At the SevenNet-0+D3(BJ) (machine-learned potential) level, MgCdGe2O4 (space group Pmm2, #25) (remark: doubtful: it relaxed to a cell whose proportions differ from the given one's by over 8%) shows a mean atomic volume of 13.8 Å³ per atom.

According to DFT (r2SCAN), AgAlSiTe4 (space group I-4, #82) has a mean atomic volume of 31.1 Å³ per atom.

According to PBEsol+DMFT, Ti6IrBi (space group Pm-3, #200) (at 6 gigapascals) has a largest long-lived d-shell local moment in the paramagnetic state of 0.197 Bohr magnetons, a maximum instantaneous local moment of a d shell of 1.660 Bohr magnetons and a quasiparticle mass enhancement of 1.192.

At the hybrid DFT (HSE06) level, Zr3PtNiAgAl3 (space group P-62m, #189) shows a near-Fermi-level density of states (DOS, window half-width ≈ 0.4 eV) of 0.355 states/eV per atom.

According to PET-MAD-S 1.6+D3(BJ) (machine-learned potential), Ga4Al4Se7S (space group P3m1, #156) has a G_H of 20.59 GPa, an E_Hill of 51.68 GPa, an elastic constant C11 of 101.4 GPa, an elastic constant C12 of 27.23 GPa, an elastic constant C13 of 10.82 GPa and an elastic constant C33 of 45.56 GPa.

According to WC, TiPdNiGa (space group F-43m, #216) has a near-Fermi-level density of states (DOS, window half-width ≈ 0.2 eV) of 0.832 states/eV per atom and a mean Fermi speed of 2.837 10⁵ m/s.

At the DFT (r2SCAN) level, ScPt2Cd (space group P4/mmm) (remark: doubtful: differences from other cells or methods may come from unequal k-meshes, smearings or other settings) shows an elastic constant C44 of 62.75 GPa.

According to DFT (PBEsol), Ti2MnPt2CuAl2 (space group P-4m2, #115) (remark: without LO-TO splitting) has a highest phonon wavenumber at q = 0 (without LO–TO splitting) of 352 cm-1.

At the DFT (LDA) level, K2SI3Br3 (space group Fmm2, #42) (biaxial ε_∥ = +2.4%, (001) plane) shows a mean atomic volume of 30.8 Å³ per atom.

According to PET-OMat-S+D3(BJ) (machine-learned potential), CdS (space group R3m, #160) (under uniaxial strain of +3% in the [1-100] direction, other dimensions fixed) has a total energy per atom referenced to zero strain of 5.699 meV atom⁻¹ and an axial stress under uniaxial loading (tensile positive) of 2.373 GPa.

According to hybrid DFT (HSE06), Cu6AlGe (space group P4/mmm, #123) (in the Cu6InGe lattice) has a near-Fermi-level density of states (DOS, window half-width ≈ 0.2 eV) of 0.210 states/eV per atom.

According to LAK, ScAgSe2 (space group R-3m, #166) has a CBM effective mass of 1.07 m0.

According to PBEsol+DMFT, La3Ru2Ge3 (space group C2/m) (+2% biaxial strain in the (010) plane) has a largest long-lived d-shell local moment in the paramagnetic state of 0.078 Bohr magnetons, a maximum instantaneous local moment of a d shell of 1.474 Bohr magnetons and a quasiparticle mass enhancement of 1.056.

According to PET-OMAD-S (machine-learned potential), Nb3Ru (space group Pm-3n, #223) has a mean atomic volume of 16.7 Å³ per atom.

At the DFT (r2SCAN) level, RbInAsH (space group P63mc) shows an E_form of -0.46 eV per atom.

At the r2SCAN-L level, PbSn2Zn2Te5 (space group I4mm, #107) (remark: doubtful: it includes the strain energy of another functional's geometry) shows an E_form of -0.24 eV per atom.

At the DFT (PBEsol) level, Mg2SnS4 (space group P-3m1) shows a low-frequency dielectric constant of 11.7.

According to MACE-MPA-0 (machine-learned potential), YHfIr2 (space group P4/mmm) has a lowest zone-center optical phonon frequency (negative if imaginary) of 73.59 cm-1.

According to PET-OMAD-S (machine-learned potential), Rb3K2LiSb2 (space group R-3m, #166) has a lowest zone-center optical phonon frequency (negative if imaginary) of 37.50 cm-1.

According to DFT (r2SCAN), MoIr (space group Pnma, #62) (-3% uniaxial deformation along [001]) has a near-Fermi-level density of states (DOS, window half-width ≈ 0.4 eV) of 0.732 states/eV per atom, a total energy per atom referenced to zero strain of 19.41 meV atom⁻¹ and an axial stress under uniaxial loading (tensile positive) of -13.86 GPa.

At the rVV10 level, TaNbWMo (space group Imm2, #44) (remark: doubtful: it includes the strain energy of another functional's geometry) shows an E − E(P4mm ordering) of 1.127 meV atom⁻¹.

At the r2SCAN+rVV10 level, HfVS3Se (space group Pm, #6) shows a bulk modulus B of 37 GPa.

According to PBEsol+D3(BJ), BaSrAu3 (space group Amm2, #38) (at 4 gigapascals) has a near-Fermi-level density of states (DOS, window half-width ≈ 0.2 eV) of 0.443 states/eV per atom.

At the DFT (PBEsol) level, NbAg3 (space group P4/nmm, #129) (-0.5% uniaxial deformation along [001]) shows a near-Fermi-level density of states (DOS, window half-width ≈ 0.2 eV) of 0.441 states/eV per atom, a total energy per atom referenced to zero strain of 0.163 meV atom⁻¹ and an axial stress under uniaxial loading (tensile positive) of -0.565 GPa.

At the DFT (PBEsol) level, Ti3Ga3Al2 (space group Pmmm, #47) shows a lowest zone-center optical phonon frequency (negative if imaginary) of 114.2 cm-1.

At the PET-OMAD-S (machine-learned potential) level, KNaBa2Br6 (space group R3, #146) shows an elastic constant C44 of 5.09 GPa, a Poisson's ratio (Voigt–Reuss–Hill average) of 0.365, a longitudinal sound velocity v_l (polycrystalline) of 2.330 km/s, a v_t (polycrystal) of 1.073 km/s and a θ_D from elastic constants of 106.9 K.

According to TM, Be5Fe (space group F-43m, #216) (under uniaxial strain of +3% in the [001] direction, other dimensions fixed) has a calculated bandgap of 0.00 eV.

At the WC level, Fe4Ti3Si (space group Im-3m, #229) shows a calculated bandgap of 0.00 eV.

According to MACE-MPA-0 (machine-learned potential), Mn2Al (space group I4/mmm) has a mean atomic volume of 11.7 Å³ per atom.

According to HSE06@PBE, Zn4TeSSe2 (space group Cm, #8) (+2.4% uniaxial deformation along [010]) has a calculated bandgap of 1.87 eV.

At the HSE06+D3 level, C8H12S4 (space group P-1, #2) (at 1.5 gigapascals) shows a calculated smallest direct gap of 2.626 eV.

According to TPSS, zinc-blende BeS (space group F-43m, #216) (+2% (001) biaxial strain, out-of-plane dimension fixed) has a CBM effective mass of 0.37 m0.